DFT results

EAM (force field) predicts that W5TaNi2 in P-4m2 has a bulk elastic modulus of 230 GPa.

PET-OMAD-S (machine-learned potential) predicts that Sc5PdSn4 in P4/mmm has a Voigt–Reuss–Hill shear modulus of 28.60 GPa, a Young's modulus (Voigt–Reuss–Hill average) of 76.07 GPa, a C11 of 111.7 GPa, a C12 of 42.03 GPa, a C13 of 60.39 GPa and a C33 of 130.4 GPa.

r2SCAN+SOC gives Cu4SiGeTe6 in Cm (-2.4% (100) biaxial strain, out-of-plane dimension fixed) an average DOS within approximately ±0.4 eV of the Fermi level of 0.177 states/eV per atom.

DFT-PBEsol gives Ga2Se3 in P61 a me* of 0.12 m_0.

DFT-r2SCAN gives PbSnBi2 in I-42d an average DOS within approximately ±0.2 eV of the Fermi level of 0.608 states/eV per atom.

MACE-MPA-0 (machine-learned potential) gives Mn2CoGe in P4/mmm (+3% equibiaxial strain in (001)) an average volume per atom of 13 Å³/atom.

PET-MAD-S 1.6+D3(BJ) (machine-learned potential) gives CaMgP2Te3Se3 in P1 an average volume per atom of 28 Å³/atom.

PET-MAD-S 1.6 (machine-learned potential) gives Pt10CdIn in Cmmm (+1.6% equibiaxial strain in (001)) an E_strained − E_unstrained of 4.082 meV per atom and a mean biaxial stress (tension positive) of 2.558 GPa.

r2SCAN-L gives YNiAu4 in F-43m (on the lattice of YPdAu4) an average DOS within approximately ±0.2 eV of the Fermi level of 0.719 states/eV per atom.

DFT-HSE06 gives Zr3GaC in Cmcm a computed energy band gap of 0.0 eV.

r2SCAN+rVV10 predicts that SiSb4Se7 in P-3m1 has an enthalpy of formation of -0.2 eV atom⁻¹.

DFT-r2SCAN gives YAl5As5Se in P1 an average DOS within approximately ±0.4 eV of the Fermi level of 0.152 states/eV per atom.

TM gives BaEu2Cu6Al3 in C2/m an average DOS within approximately ±0.4 eV of the Fermi level of 1.508 states/eV per atom, a degree of spin polarisation around EF of 65.81 % and a maximum site-projected spin moment of 6.446 μB.

DFT-PBEsol gives FrK2AgAu2P2 in C2/m an aggregate compressional wave velocity VP of 2.592 km/s, a polycrystalline shear wave velocity of 1.395 km/s and a Debye temperature (elastic) of 154.3 K.

PBEsol+DMFT predicts that Ir3Fe3Cu2 in Cmmm (-2.4% biaxial strain in the (001) plane) has a largest paramagnetic-state d-shell local moment at long times of 2.295 μB and a max. instantaneous d moment of 2.591 μB.

In experiments on HfAu2 (MoSi2 type, I4/mmm) at ambient pressure, a = 3.52 Å. DFT-r2SCAN predicts that HfAu2 in I4/mmm (pressure: 9 GPa) has a unit cell dimension a of 3.487 Å, a c-axis length of 8.604 Å, a crystal density of 18.18 g/cm^3, a mean nearest-neighbour distance of 2.849 Å, a smallest first-neighbour distance of hafnium of 2.855 Å and a longest Hf bond length in the first coordination shell of 2.862 Å.

DFT-r2SCAN predicts that Al6N2P3As in Cm has a crystal density of 2.955 g/cm^3, a mean nearest-neighbour distance of 2.101 Å, a unit cell dimension a of 6.243 Å, a unit cell dimension b of 10.84 Å, a c-axis length of 6.280 Å and a conventional unit cell angle β of 109.0 deg.

DFT-r2SCAN predicts that Ba2SrCaS4 in Imma has an average volume per atom of 29 Å³/atom.

DFT-r2SCAN gives Mn4Ni5 in I4/mmm (remark: not the ground state) a polycrystalline shear wave velocity of 3.000 km/s and a Debye temperature (elastic) of 431.7 K.

DFT-r2SCAN gives Hf8V3CrIr4 in Pm-3m a crystal density of 14.40 g/cm^3, a mean nearest-neighbour distance of 2.796 Å, a unit cell dimension a of 6.518 Å and a Hf-site bond length averaged over the 8 nearest neighbours of 2.823 Å.

MACE-MPA-0 (machine-learned potential) predicts that NiAu8In5 in Amm2 (remark: doubtful: it relaxed to a cell whose proportions differ from the given one's by over 8%) has an enthalpy of formation of -0.1 eV atom⁻¹.

DFT-HSE06 predicts that PbGe3C2 in P3m1 (remark: doubtful: it includes the strain energy of another functional's geometry) has an enthalpy of formation of 0.9 eV atom⁻¹.

optPBE-vdW gives NbVRu4Zn2 in P4/mmm (+1% uniaxial strain along [110]) an average volume per atom of 14 Å³/atom.

DFT-r2SCAN predicts that TiNbMo2N4 in P-3m1 has a crystal density of 7.996 g/cm^3, a mean nearest-neighbour distance of 2.143 Å, a unit cell dimension a of 2.923 Å, a c-axis length of 21.81 Å and a Ti-site bond length averaged over the 6 nearest neighbours of 2.167 Å.